{"compound": "amorphous In-Ga mixed oxide with a molar In-to-Ga ratio of 2:1", "system": "In atom (bonded to 5 O; 3.93 Å from the defect) at an O vacancy holding one H (charge -1; as H on metal; the missing O was bonded to 2 In and 1 Ga; nearest metals Ga at 1.8 Å, In at 2.0 Å, In at 2.4 Å, In at 3.4 Å and In at 3.5 Å)", "method": "LAK on r2SCAN geometries", "remark": "such values missed their lab check, which had only other elements; a learned potential made the glass; it may ionize in a larger cell; metals trap two of the electrons, and in HSE06 such forms are almost never as stable as charge +1; includes a lasting rearrangement of the glass; the sign means little, as η is near 1", "¹¹⁵In NMR quadrupolar coupling parameter C_Q [MHz]": 103}
{"compound": "amorphous In-Zn oxide (In:Zn = 2:1)", "system": "In atom (bonded to 5 O; 3.20 Å from the defect) at an O vacancy (charge +2; the missing O was bonded to 3 In; nearest metals In at 1.9 Å, In at 2.2 Å, In at 2.5 Å, In at 3.0 Å and In at 3.2 Å)", "method": "HSE06 on r2SCAN geometries", "remark": "such values missed their lab check, which had only other elements; a learned potential made the glass", "¹¹⁵In NMR quadrupolar coupling parameter C_Q [MHz]": 359}
{"compound": "amorphous In-Zn mixed oxide with a molar In-to-Zn ratio of 5:1", "system": "In atom (bonded to 5 O; 2.87 Å from the defect) at interstitial H (charge -1; as a hydroxyl; nearest metals In at 2.4 Å, Zn at 2.5 Å, In at 2.7 Å, In at 2.9 Å and In at 2.9 Å)", "method": "r2SCAN meta-GGA", "remark": "such values missed their lab check, which had only other elements; a learned potential made the glass; it may ionize in a larger cell; metals trap two of the electrons, and in HSE06 such forms are almost never as stable as charge +1", "¹¹⁵In NMR quadrupolar coupling parameter C_Q [MHz]": 126, "electric-field-gradient (EFG) asymmetry η": 0.83}